When a Ga atom (bonded to 4 O at 1.81 to 1.89 Å) (the 2nd highest in coupling of 4 such) in amorphous 1:4:1 indium-gallium-zinc oxide (defect-free, quenched sample 3) is calculated with r²SCAN with semicore states (remark: such values missed their lab check; a learned potential made the glass), the ⁷¹Ga QCC (C_Q) is 22.9 MHz.
We ran DFT-r2SCAN on Y at the Σ13 (431)[-111] symmetric tilt grain boundary in bcc Mo (one solute atom per 1.01 nm²) (remark: only its sign was checked against measurements) and found that its Rice-Wang change in work of separation per solute atom, solute left in its as-cleaved position (negative if embrittling) is -1.04 eV and its change in ideal work of separation per area, solute remaining where cleavage leaves it is -0.16 J/m².
We ran binary-encounter-Bethe (BEB) theory on G0W0 levels//ωB97X-D3(BJ) on gaseous BCl(NMe3) (name: chloro(trimethylamine)boron) (remark: not checked against measurements) and found that its total electron impact ionisation cross-section at 8 eV is 0.425 Å², its total electron impact ionisation cross-section at 10 eV is 1.13 Å², its total electron impact ionisation cross-section at 12 eV is 1.85 Å², its total electron impact ionisation cross-section at 15 eV is 3.50 Å², its total electron impact ionisation cross-section at 20 eV is 7.19 Å² and its total electron impact ionisation cross-section at 30 eV is 12.6 Å².
We ran r²SCAN ΔSCF on r²SCAN+rVV10 geometries on a Si atom (bonded to N and 3 C) of intact adsorbed SiMe3(NMe2) on fluorinated (001)-oriented m-HfO$_2$ slab with 7.6 bridge-bonded F atoms per nm² (coverage 0.95 per nm²) (remark: its lab check passed, but had no case like this; one of several forms of this termination; the surface is metastable, as it has a lower form) and found that its Si 2p3/2 core-level binding energy (CLBE, from the surface's pre-adsorption vacuum level, aligned to one measured peak) is 106.33 eV.
We ran DD-PBE0 on HSE06 geometries on Ta on Zr's site next to a vacancy of O in monoclinic ZrO2 (P21/c) (charge 0, spin 1/2, on the O site with 4 Zr at a mean 2.21 Å, about C1 symmetry) and found that its sum of O atomic spin populations is 0.25 electrons, its sum of Ta atomic spin populations is 0.59 electrons and its sum of Zr atomic spin populations is 0.16 electrons.
We ran rev-vdW-DF2//r²SCAN+rVV10 on the reaction H(surface) + 1/2 Br2(g) → Br(surface) + 1/2 H2(g) on H-terminated Ge(100)-(2×1), one H per dimer atom, after substituting Br for 3.1 H per nm² (1.28 nm² cell) (remark: r2SCAN+rVV10 missed its lab check on metals) and found that its mean ΔE$_{rxn}$ from zero up to this coverage is -1.33 eV.
When platinum at an interstitial site (Pt$_{i}$) in ordered Ga$_{0.75}$Al$_{0.25}$P (P$\bar{4}$3m) (an ordered alloy) is calculated with DFT-HSE06 (remark: a lower state may be missing; this method missed its lab check on levels), the emission linewidth at 300 K for electron capture by the +1 charge state is 0.30 eV.
We ran ωB97M-V//ωB97X-D3(BJ) on the gas-phase dissociation PdH(hfac)⁻ → Pd(hfac)⁻ + H (hfac: hexafluoroacetylacetonato) (remark: not checked against measurements) and found that its dissociation energy at 0 K is 2.85 eV.
We ran rev-vdW-DF2 on dissociation of adsorbed SiHCl$_3$ into SiHCl$_2$* and Cl* on the Ni/Si-terminated (111) surface of NiSi at a Cl precoverage of 6.9 nm⁻² (1.16 nm² cell) (remark: this method missed its lab check on clean surfaces' barriers; the layer rearranges into a higher form than its reference, and a lower one may exist) and found that its E$_a$ from the adsorbed reactant is 1.97 eV, its activation energy of the reverse reaction from the separately adsorbed products is 1.69 eV and its saddle-point energy with respect to the gaseous reactant is 1.59 eV.
When substitutional silver on the titanium site (AgTi) in rutile TiO$_2$ (P4$_2$/mnm) (charge -2, spin 1/2, about C2h symmetry, nucleus: O with 2 Ti at 1.81 to 1.85 Å and 1 Ag at 2.30 Å, 2.3 Å from the atom with the most spin, mean of 2 alike) is calculated with r²SCAN on HSE06 geometries, the Voronoi atomic spin population ρ is 0.025 electrons.
We ran PBEsol ΔSCF on r²SCAN+rVV10 geometries on a surface Co atom (bonded to 7 Si, and to Br of the adsorbate; 0.5 Å below the adsorbate-free surface's top heavy atom; one of 2 alike) beside intact adsorbed TiBr4 on Si-terminated bare CoSi$_2$(111) surface (outermost trilayer Si-Co-Si) (coverage 0.91 per nm²) (remark: its lab check passed, but had no case like this; partly dissociated, with a bond stretched by over 18%; its calibration, in a metal, may not carry over; at best metastable, as a reacted form is lower) and found that its binding energy of the Co 2p3/2 photoemission line (zero at the Fermi level, calibrated using one measured line) is 778.28 eV.
When interstitial H in non-crystalline In-Zn oxide of metal ratio In:Zn = 2:1 (Fermi level at the conduction band minimum, against ½H2) is calculated with HISS (remark: a learned potential made the glass; the activation energy is too high, to judge by measurements), the standard deviation over samples of the lowest formation energy plus long-range migration barrier, charge +1 is 0.10 eV.
We ran ωB97M-V/SMD//B3LYP-D4 on cleavage of the Si–C bond in Si(OH)$_2$F-CH$_3$, a molecular model of low-k organosilicate glass, by the NH$_2$O⁻ ion in water (3 further explicit waters, etchant at 1 mol/L, associative path) (remark: this method missed its lab check) and found that its electronic energy of the reactant complex relative to the isolated reactants is -92.9 kJ/mol, its TS1 electronic energy relative to the free reactants (Si-O bond forms) is -45.4 kJ/mol, its E$_{el}$(INT1, adduct) − E$_{el}$(separated reactants) is -87.6 kJ/mol, its ΔE$_{TS2}$ vs. isolated reactants, Si-O formation + H transfer is 3.8 kJ/mol, its electronic energy of the second intermediate (adduct) relative to the isolated reactants is -23.8 kJ/mol and its electronic energy of the third transition state (Si–C bond breaking with hydrogen transfer) with respect to the isolated reactants is 54.4 kJ/mol.
We ran rev-vdW-DF2 on hydrogen loss from adsorbed CH$_3$CH$_2$CHC (CH$_3$CH$_2$CHC* → CH$_3$CHCHC* + H*) on the Si/Ti-terminated C54-TiSi$_2$(131) slab with bulk axes a < b < c and found that its C-H separation at the saddle point for the dissociating bond is 1.60 angstrom, its rigid-slab imaginary frequency at the first-order saddle point, given as a positive number is 804 cm^-1, its net atomic Bader charges summed over the adsorbate in the transition state is -1.70 e and its ZPE difference between transition state and initial state is -0.16 eV.
When Ti on W's site at the ⟨100⟩ edge dislocation in W (Im-3m) (Burgers vector ⟨100⟩, line along ⟨011⟩, glide plane (011), one defect per 8.9 Å of line) is calculated with DFT-PBEsol (remark: the same calculation in r2SCAN missed its lab check), the E$_b$ to the dislocation, positive if attractive is 0.22 eV.
When substitutional indium on the zinc site (InZn) in zinc-blende ZnS is calculated with DD-RSH-CAM (remark: a lower state may be missing; a charge may not be stable; this method missed its lab check), the (+1/0) level relative to the valence band maximum is 3.70 eV, the (+1/0) level's depth below the conduction band minimum is 0.39 eV, the (0/-1) level relative to the valence band maximum is 3.76 eV and the (0/-1) level's depth below the conduction band minimum is 0.34 eV. As measured, ZnS (phase not stated) has a defect level below the conduction band of 0.5 eV (for In, donor, on Zn site).